First-principles data

ThCo, (001) thin film, about 8 Å thick, with Ru for the outermost Co by PBEsol → mean distance to the nearest neighbour 2.645 Å, height between the outermost atoms 5.851 Å, distance from a replaced site to the nearest atom of the rest of the film 2.641 Å
ScZr4N4 (I4/m), (001) surface, 4.5 Å film by r²SCAN → mean distance to the nearest neighbour 2.186 Å, distance between the film's outermost nuclei 2.388 Å, shortest distance between two atoms 2.171 Å